Calculated properties

crystal & symmetry & case & method & remark & result \\
\hline
CInPbZr2 & P-3m1 & - & r²SCAN+rVV10 & - & mean atomic volume 20.4 Å3/atom \\
CGaMo2 MAX phase & - & (10-10)-oriented surface & r²SCAN & - & work function 4.19 eV \\
BPt2 & Pa-3 & - & r²SCAN & - & mean atomic volume 12.7 Å3/atom \\
Cd7Cu16S24Si8Te8Zn & Cm & no spin & r²SCANh & - & mean atomic volume 21.0 Å3/atom \\
RbKBi(BO3)(CO3) & R-3m & - & r²SCAN+rVV10 & or more & highest hole effective mass in any crystal direction 50 m_0 \\
Mg4Rh7Ge6 & Im-3m & - & GGA-PBEsol & - & D_calc 8.01 g/cm³; N(EF) 0.47 per eV per atom \\
CNb4S4 & I4/mcm & (110)-oriented surface & r²SCAN & - & work function 5.53 eV \\
Ca2O8Zr3 & P-1 & - & LAK & - & D_calc 4.50 g/cm³ \\